First-principles data

Task: estimate the PBEsol+SOC result for VZr2Se3S3 (space group P1).
Answer: D(E) averaged from about 0.4 eV below to about 0.4 eV above EF 0.445 states/eV per atom, largest on-site spin moment 1.115 μB and maximum absolute local orbital moment 0.029 μB

Q: What does MS1 give for the barium thallium oxide Ba₃Tl₂O₆ (space group I4/mmm)?
A: The D(E) averaged from about 0.4 eV below to about 0.4 eV above EF is 0.078 states/eV per atom.

Task: estimate the optB88-vdW result for the iron silicide FeSi₂ (space group P4/mmm).
Answer: D(E) averaged from about 0.4 eV below to about 0.4 eV above EF 0.459 states/eV per atom

Task: estimate the DFT-HSE06 result for NbV₃Ni₈ intermetallic (space group Immm) ((001)-plane biaxial strain: -0.5%).
Answer: D(E) averaged from about 0.4 eV below to about 0.4 eV above EF 0.362 states/eV per atom, strain energy 0.847 meV atom⁻¹ and mean biaxial stress (tension positive) -2.413 GPa

Task: estimate the DFT-PBEsol result for Mo₂Ti₃Ge₃C₈ (space group P3m1) (at the lattice parameters of Ti₃Mo₂Si₃C₈).
Answer: D(E) averaged from about 0.4 eV below to about 0.4 eV above EF 0.305 states/eV per atom

Task: estimate the mBEEF result for the manganese rhodium bismuth antimonide Mn₂Rh₂BiSb (space group P4̄m2).
Answer: D(E) averaged from about 0.4 eV below to about 0.4 eV above EF 0.653 states/eV per atom, spin polarization around the Fermi energy -2.69 % and largest on-site spin moment 4.123 μB

Q: What does rSCAN give for CaPb3 (space group Pm-3m)?
A: The D(E) averaged from about 0.4 eV below to about 0.4 eV above EF is 0.421 states/eV per atom.

Task: estimate the r²SCAN+rVV10 result for Sn4As7N (space group R3).
Answer: D(E) averaged from about 0.4 eV below to about 0.4 eV above EF 0.287 states/eV per atom

Q: What does DFT-HSE06 give for pyrite-type OsO₂?
A: The D(E) averaged from about 0.4 eV below to about 0.4 eV above EF is 0.300 states/eV per atom.

Q: What does PBEsol+SOC give for CaFeO2 (space group C2/m)?
A: The D(E) averaged from about 0.4 eV below to about 0.4 eV above EF is 0.438 states/eV per atom, the largest on-site spin moment is 2.865 μB and the maximum absolute local orbital moment is 0.083 μB.

Q: What does DFT (LDA) give for the lanthanum nickel platinum silicide La₂Ni₈PtSi (space group Immm)?
A: The D(E) averaged from about 0.4 eV below to about 0.4 eV above EF is 0.859 states/eV per atom.

Q: What does HSE06+D3(BJ) give for 1T-VSe₂?
A: The D(E) averaged from about 0.4 eV below to about 0.4 eV above EF is 0.360 states/eV per atom, the spin polarization around the Fermi energy is 77.36 % and the largest on-site spin moment is 1.282 μB.

Task: estimate the DFT (LDA) result for Pt₄Pd₆LiZn intermetallic (space group I4/mmm).
Answer: D(E) averaged from about 0.4 eV below to about 0.4 eV above EF 1.154 states/eV per atom

Task: estimate the DFT-HSE06 result for In₂La₄CaSrN₂ (space group I4/mmm).
Answer: D(E) averaged from about 0.4 eV below to about 0.4 eV above EF 0.343 states/eV per atom, shear modulus (VRH average) 45.42 GPa, E_Hill 109.9 GPa, highest zone-center phonon frequency of the computed cell 378.4 cm-1, ν (Hill average) 0.210 and longitudinal wave velocity of the polycrystalline aggregate 4.614 km/s

Task: estimate the r²SCAN+D3(BJ)-ATM result for MoTi₅CN₅ (space group P3m1).
Answer: D(E) averaged from about 0.4 eV below to about 0.4 eV above EF 0.413 states/eV per atom

Task: estimate the optB88-vdW result for the hafnium zirconium titanium telluride HfZrTiTe₆ (space group R3).
Answer: D(E) averaged from about 0.4 eV below to about 0.4 eV above EF 0.460 states/eV per atom

Q: What does OFR2 give for Ti2Ni3Pd3 (space group C222)?
A: The D(E) averaged from about 0.4 eV below to about 0.4 eV above EF is 0.899 states/eV per atom and the ΔE_mix vs. I4/mmm TiPd₃ and I4/mmm TiNi₃ is 43.27 meV atom⁻¹.

Q: What does PBEsol+SOC give for CoAlSi (space group P4/nmm)?
A: The D(E) averaged from about 0.4 eV below to about 0.4 eV above EF is 0.519 states/eV per atom.

Q: What does DFT-HSE06 give for CrRu₂In intermetallic (space group R3̄m) (remark: not the ground state)?
A: The D(E) averaged from about 0.4 eV below to about 0.4 eV above EF is 0.484 states/eV per atom, the spin polarization around the Fermi energy is -14.27 % and the largest on-site spin moment is 3.260 μB.

Q: What does DFT-r2SCAN give for the niobium rhodium tin antimonide Nb₄Rh₄Sn₃Sb (space group P4̄3m) ((111)-plane biaxial strain: -1%)?
A: The D(E) averaged from about 0.4 eV below to about 0.4 eV above EF is 0.858 states/eV per atom, the strain energy is 3.205 meV atom⁻¹ and the mean biaxial stress (tension positive) is -2.681 GPa.

Q: What does DFT-PBEsol give for Ga₃BAsBi₃ (space group Cm)?
A: The D(E) averaged from about 0.4 eV below to about 0.4 eV above EF is 0.095 states/eV per atom, the shear modulus (VRH average) is 29.77 GPa, the E_Hill is 75.47 GPa, the highest zone-center phonon frequency of the computed cell is 538.1 cm-1, the ΔE_mix vs. I4̄2m Ga₄AsBi₃ and I4̄2m B₄AsBi₃ is 41.64 meV atom⁻¹ and the ν (Hill average) is 0.268.

Q: What does DFT-r2SCAN give for PdIn₂ intermetallic (space group Fm3̄m)?
A: The D(E) averaged from about 0.4 eV below to about 0.4 eV above EF is 0.380 states/eV per atom, the shear modulus (VRH average) is 25.41 GPa, the E_Hill is 69.64 GPa, the elastic stiffness coefficient c11 is 122.0 GPa, the elastic stiffness coefficient c12 is 73.30 GPa and the elastic stiffness coefficient c44 is 26.16 GPa.

Task: estimate the AM05 result for In₃SbS₂ (space group Fmmm).
Answer: D(E) averaged from about 0.4 eV below to about 0.4 eV above EF 0.318 states/eV per atom

Task: estimate the WC result for Mn₂FeCoAl₈ intermetallic (space group I4/mmm).
Answer: D(E) averaged from about 0.4 eV below to about 0.4 eV above EF 0.531 states/eV per atom, spin polarization around the Fermi energy -27.94 % and largest on-site spin moment 1.029 μB

Task: estimate the r²SCAN+rVV10 result for YCd intermetallic (space group R3̄m).
Answer: D(E) averaged from about 0.4 eV below to about 0.4 eV above EF 0.800 states/eV per atom

Q: What does r²SCAN+SOC give for the niobium hafnium carbide NbHf₅C₆ (space group P3̄m1)?
A: The D(E) averaged from about 0.4 eV below to about 0.4 eV above EF is 0.192 states/eV per atom.

Task: estimate the DFT-r2SCAN result for TiNbCuAl3 (space group R3m).
Answer: D(E) averaged from about 0.4 eV below to about 0.4 eV above EF 0.598 states/eV per atom, highest zone-center phonon frequency of the computed cell 546.1 cm-1 and ΔE_mix vs. R3̄m Nb₂CuAl₃ and R3̄m Ti₂CuAl₃ 13.55 meV atom⁻¹

Q: What does r²SCAN+SOC give for Mo₄W₂C₅Si (space group P3m1)?
A: The D(E) averaged from about 0.4 eV below to about 0.4 eV above EF is 0.321 states/eV per atom.

Q: What does DFT-r2SCAN give for Al₅N₄P (space group Imm2)?
A: The D(E) averaged from about 0.4 eV below to about 0.4 eV above EF is 0.038 states/eV per atom.

Task: estimate the rVV10 result for the tantalum tungsten nitride Ta₅W₃N₈ (space group C2/m).
Answer: D(E) averaged from about 0.4 eV below to about 0.4 eV above EF 0.363 states/eV per atom

Q: What does N12 give for the titanium tantalum molybdenum germanide Ti₆TaMoGe₄ (space group C2/m)?
A: The D(E) averaged from about 0.4 eV below to about 0.4 eV above EF is 0.738 states/eV per atom.

Q: What does DFT-HSE06 give for the francium palladium platinum oxide Fr₂PdPtO₄ (space group Amm2)?
A: The D(E) averaged from about 0.4 eV below to about 0.4 eV above EF is 0.444 states/eV per atom and the ΔE_mix vs. Cmcm FrPtO₂ and Cmcm FrPdO₂ is -7.695 meV atom⁻¹.